Calculated properties

monoclinic PuO<sub>2</sub>(SO<sub>4</sub>) (P2<sub>1</sub>/c)
functional: DFT-HSE06
calculated minimum direct band gap: 3.04 eV

orthorhombic BaLuHO<sub>2</sub> (Imma)
functional: DFT-r2SCAN
calculated minimum direct band gap: 3.60 eV

monoclinic Hf<sub>2</sub>GeO<sub>5</sub> (P2<sub>1</sub>/c)
functional: DFT-HSE06
calculated minimum direct band gap: 3.58 eV
calculated fundamental gap including spin–orbit effects: 3.57 eV
theoretical density: 8.29 g cm⁻³
formation energy ΔE<sub>cp</sub> relative to the most competing phases: 57 meV per atom

rhombohedral Li<sub>3</sub>Co<sub>3</sub>TaO<sub>7</sub> (R3)
functional: DFT-HSE06
calculated minimum direct band gap: 4.09 eV
theoretical density: 6.20 g cm⁻³
formation energy ΔE<sub>cp</sub> relative to the most competing phases: 34 meV per atom

orthorhombic MgP<sub>2</sub> (Pna2<sub>1</sub>)
functional: DFT-HSE06
calculated minimum direct band gap: 2.32 eV

tetragonal BiAl2Te4 (P4/nnc)
functional: DFT-HSE06
calculated minimum direct band gap: 2.30 eV
calculated fundamental gap including spin–orbit effects: 1.32 eV

rhombohedral HfMo<sub>2</sub>O<sub>8</sub> (R-3)
functional: DFT-HSE06
calculated minimum direct band gap: 5.13 eV

tetragonal BeGaAlGeN<sub>4</sub> (I-4)
functional: DFT-r2SCAN
calculated minimum direct band gap: 3.73 eV

monoclinic V<sub>2</sub>Mo<sub>3</sub>O<sub>14</sub> (P2<sub>1</sub>/m)
functional: DFT-HSE06
calculated minimum direct band gap: 2.66 eV

LiTlMgGeSe4 (I-4)
functional: DFT-HSE06
calculated minimum direct band gap: 2.46 eV
calculated fundamental gap including spin–orbit effects: 2.21 eV

monoclinic Be<sub>10</sub>Se<sub>11</sub> (C2/m)
functional: DFT-HSE06
calculated minimum direct band gap: 0.65 eV

rhombohedral HfSnO<sub>3</sub> (R-3)
functional: DFT-HSE06
calculated minimum direct band gap: 4.40 eV
calculated fundamental gap including spin–orbit effects: 3.28 eV

Cd5(OH)S4Cl (P21/m)
functional: HSE06+D3
calculated minimum direct band gap: 2.39 eV
calculated fundamental gap including spin–orbit effects: 2.38 eV
theoretical density: 4.73 g cm⁻³
formation energy ΔE<sub>cp</sub> relative to the most competing phases: 36 meV per atom

ZnPd(BO3)2 (R-3)
functional: DFT-HSE06
calculated minimum direct band gap: 3.36 eV
calculated fundamental gap including spin–orbit effects: 3.33 eV

orthorhombic KI<sub>3</sub> (Cmcm)
functional: r2SCAN+rVV10
calculated minimum direct band gap: 1.37 eV

As4TeSe5 (Cm)
functional: DFT-HSE06
calculated minimum direct band gap: 1.10 eV